Simulation summary

r2SCAN meta-GGA gives CrNiSi [Pnma] (↑↓↑↓ spin order) (remark: doubtful) an energy relative to the parallel start of -2.675 meV per Cr atom.

DFT-LDA predicts that CrRh₂Se₄ [C2/m] (up-up-down spin configuration) (remark: doubtful) has an energy relative to the parallel start of -43.02 meV per Cr atom.

OFR2 predicts that CrPt₃ [P6₃/mmc] (↑↓↑↓ spin order) (remark: doubtful) has an energy relative to the parallel start of -19.34 meV per Cr atom.

r2SCAN meta-GGA predicts that CrPdP [P-62m] (120° magnetic order) (remark: doubtful) has an energy relative to the parallel start of 244.8 meV per Cr atom.

HSE06 hybrid DFT gives CuCrO2 [P63/mmc] (spins up-up-down-down) (remark: doubtful: the k-mesh, or the interpolation on it, may be too coarse) an energy relative to the parallel start of 0.066 meV per Cr atom.

DFT-LDA gives Zr₂Ti₂CrN₅ [Cm] (up-up-down spin configuration) (remark: doubtful: it includes the strain energy of another functional's geometry) an energy relative to the parallel start of 128.2 meV per Cr atom.

DFT (PBEsol) predicts that BaCrF₆ [Fm-3m] (120° magnetic spiral) (remark: doubtful: the smearing may have much effect on the result) has an energy relative to the parallel start of 5.187 meV per Cr atom.

DFT-LDA predicts that AgCrTeF₂ [P4/mmm] (120° magnetic spiral) (remark: doubtful) has an energy relative to the parallel start of 60.70 meV per Cr atom.

HSE06 hybrid DFT gives RbCrSe₂ [R-3m] (up-up-down-down spin configuration) (remark: doubtful: the k-mesh, or the interpolation on it, may be too coarse) an energy relative to the parallel start of 62.13 meV per Cr atom.